Computed values

r2SCAN run on Mo2RhCo in Pmmm, +2.4% uniaxial strain along [001] finished: DOS near E_F (about ±0.2 eV) = 0.589 states/eV per atom, mean carrier speed at the Fermi energy = 4.892 10⁵ m/s, ΔE vs. the undeformed cell = 10.28 meV per atom, uniaxial stress (tension positive) = 9.606 GPa
r²SCAN+SOC run on La₂AgSn₃ in Cm finished: formation energy = -0.67 eV atom⁻¹
MS1 run on AlB₃P₂Sb₂ in Cmm2, at 6 GPa finished: DOS near E_F (about ±0.2 eV) = 0.019 states/eV per atom
LDA run on Ga₃Al₂BAs₆ in P3m1 finished: cell volume per atom = 20.9 Å³ per atom
OFR2 run on SrNiAuCd in R3m finished: computed band-gap energy = 0.00 eV
HISS run on tetragonal Nb₄N₃ finished: DOS near E_F (about ±0.2 eV) = 0.246 states/eV per atom
PBEsol run on Sr2ScSbO6 in Fm-3m finished: cell volume per atom = 13.0 Å³ per atom
rVV10 run on Ti₂SiAsTe₂ in P-4m2 (remark: without LO-TO splitting) finished: maximum zone-center phonon frequency (no LO-TO splitting) = 330 cm^-1
r²SCAN+D3(BJ) run on Hf2VSe4Te2 in P3m1 finished: DOS near E_F (about ±0.2 eV) = 0.298 states/eV per atom, spin polarization around the Fermi energy = 64.78 %, largest local magnetic moment (spin contribution) = 1.583 μB
r2SCAN run on TiFeTe in F-43m finished: polycrystalline Poisson's ratio ν (Hill average) = 0.276, longitudinal sound velocity v_l (polycrystalline) = 5.903 km/s, transverse acoustic velocity v_T in polycrystalline form = 3.283 km/s, Debye temperature (elastic) = 426.3 K
r2SCAN run on KBe₄Sb₃ in P4/mmm (remark: doubtful: the gap is so narrow that the bands may be crossed or inverted) finished: computed band-gap energy = 0.10 eV
PBEsol run on CrTiSi₃C₅ in P3m1 finished: cell volume per atom = 11.0 Å³ per atom
PBEsol run on ordered In₀.₂₅Ga₀.₇₅P₀.₇₅As₀.₂₅ in Amm2, -1% uniaxial strain along [001] finished: lowest zone-center optical phonon frequency (negative if imaginary) = 56.87 cm^-1
sX-LDA run on InGa5P5Sb in P3m1 finished: computed minimum direct energy gap = 0.253 eV
MACE-MPA-0+D3(BJ) (machine-learned potential) run on Ag2In2GeO6 in C2/m finished: cell volume per atom = 15.1 Å³ per atom
PET-OMat-S (machine-learned potential) run on ScTiNbAu in P4mm finished: cell volume per atom = 18.6 Å³ per atom
HSE06 run on MoPt₂Cu in P4/mmm (remark: without LO-TO splitting) finished: maximum zone-center phonon frequency (no LO-TO splitting) = 244 cm^-1
rVV10 run on PbHgS2 in P21/m, on the lattice of PbSnS2 finished: Γ-point frequency of the computational cell's topmost phonon branch = 220.1 cm^-1
r2SCAN run on CsLi₂BiBr₆ in R-3 finished: a-axis length = 7.014 Å, c lattice constant = 26.30 Å, mass density = 3.714 g/cm^3, average nearest-neighbor distance = 2.845 Å
PBEsol run on TiRe₂Mo in Fm-3m finished: cell volume per atom = 14.8 Å³ per atom
LDA+U run on PdO₂ in P-3m1 finished: computed minimum direct energy gap = 1.508 eV
optB88-vdW run on Ta₃HfV₂C₆ in P4mm finished: DOS near E_F (about ±0.4 eV) = 0.484 states/eV per atom
HSE06 run on RbLiWO₄ in I-4, -1.2% uniaxial strain along [001] finished: computed minimum direct energy gap = 6.406 eV
AM05 run on LiAlSnPbO₆ in R3 finished: formation energy = -1.75 eV atom⁻¹
r2SCAN run on ordered PtGeTe₀.₂₅S₀.₇₅ in R3 finished: cell volume per atom = 18.1 Å³ per atom
PBEsol run on In₄BAs₂PSb₂ in Cm finished: formation energy = 0.01 eV atom⁻¹
PBEsol run on TiSiC₂ in P-4m2, +2% uniaxial strain along [001], other dimensions held finished: ΔE vs. the undeformed cell = 4.261 meV per atom, uniaxial stress (tension positive) = 6.095 GPa
MACE-MPA-0 (machine-learned potential) run on Na₂SrSiO₄ in I-42m finished: C11 = 156.7 GPa, C12 = 3.84 GPa, C13 = 61.27 GPa, C33 = 99.81 GPa, C44 = -39.99 GPa, Γ-point frequency of the computational cell's topmost phonon branch = 820.7 cm^-1
AM05 run on Hf3TiN4 in Pmmm finished: cell volume per atom = 11.0 Å³ per atom
PBEsol run on HfTi₂Au in P4/mmm, on the lattice of HfZr2Au (remark: without LO-TO splitting) finished: maximum zone-center phonon frequency (no LO-TO splitting) = 178 cm^-1
r2SCAN run on K₂Li₂PtO₄ in C2/m, +1% uniaxial strain along [001] (remark: without LO-TO splitting) finished: maximum zone-center phonon frequency (no LO-TO splitting) = 708 cm^-1
r2SCAN run on ordered BeSn₀.₅Ge₀.₅SbAs in C2 finished: formation energy = -0.09 eV atom⁻¹